Within PET-MAD-S 1.6 (machine-learned potential), Hf2Nb2CN3 [R-3m] is found to have an elastic stiffness constant C44 of 166.9 GPa, a ν_VRH of 0.267, a longitudinal wave velocity of the polycrystalline aggregate of 6.196 km s⁻¹, a polycrystalline transverse sound velocity of 3.495 km s⁻¹ and a θ_D^el of 513.4 K.
Within DFT-PBE, InB3P4 [P-43m] (+1.6% uniaxial strain along [111]) is found to have a unit-cell parameter a of 4.947 angstrom, a density of 3.720 g/cm³, a nearest-neighbor distance averaged over all atoms of 2.107 angstrom, a minimum first-shell distance around In of 2.368 angstrom, a d_max from In to its first coordination shell of 2.372 angstrom and an average lateral strain of -0.306 %.
Within TASK, Sn3SSe2 [Cmmm] (+2.4% shear strain between [100] and [001]) (remark: doubtful: the k-points may have missed a band edge, or a crossing of bands) is found to have a theoretical E_g of 0.46 eV.
Within DFT-PBEsol, TiSiC2 [P63mc] (remark: doubtful: it includes the strain energy of another functional's geometry) is found to have an E_rel (reference: P3m1 ordering, 25% unlike pairs) of 54.65 meV/atom.